{"compound": "Ba3Al2P4", "space_group": "Pnma", "method": "r2SCAN+rVV10", "E_f [eV atom⁻¹]": -1.19}
{"compound": "SrTaO2N", "space_group": "Cc", "method": "DFT-r2SCAN", "frequency of the most intense Raman mode [1/cm]": 195, "area % of the strongest Raman peak": 23, "scattering efficiency of the strongest Raman line [×10⁻⁹ per cm per sr]": 4500, "summed Raman efficiency ΣS_i (all peaks) [×10⁻⁹ per cm per sr]": 19000, "directionally averaged high-frequency permittivity": 6.08}
{"compound": "PbAl2O4", "space_group": "Ama2", "method": "DFT-r2SCAN", "remark": "signs depend on the cell's orientation", "linear electro-optic coefficient r51 [pm/V]": -3.13, "linear electro-optic coefficient r42 [pm/V]": 1.33, "linear electro-optic coefficient r13 [pm/V]": -1.25, "linear electro-optic coefficient r23 [pm/V]": -0.69, "linear electro-optic coefficient r33 [pm/V]": 0.05}
{"compound": "BeCdSi2As4", "space_group": "I-4", "method": "DFT-r2SCAN", "average second-order on-site IFC of Be atoms [N/m]": 98, "average second-order on-site IFC of Cd atoms [N/m]": 118, "average second-order on-site IFC of Si atoms [N/m]": 207, "average second-order on-site IFC of As atoms [N/m]": 179}